Simulation summary

We ran r²SCAN with semicore states on an O atom (bonded to 1 In, 1 Ga and 1 Zn at 1.89 to 2.12 Å) (the higher in coupling of 2 such) in amorphous In-Ga-Zn oxide (In:Ga:Zn = 2:2:1) (defect-free, quenched sample 6) (remark: such values missed their lab check; a learned potential made the glass) and found that its ¹⁷O quadrupole coupling C_Q (eQV_zz/h) is 6.03 MHz.
When a surface Ru atom (bonded to 3 H and 9 Ru, and to Al of the adsorbate; 0.1 Å above the adsorbate-free surface's top heavy atom) beside intact adsorbed AlCl3 on Ru(0001) surface with a monolayer of hydrogen adsorbed at fcc hollow sites (at a coverage of 0.99/nm²) is calculated with r²SCAN on r²SCAN+rVV10 geometries, the Ru Bader charge (ground state) is -0.09 e and the q$_{Bader}$(Ru) with the core hole (hole charge included) is -0.38 e.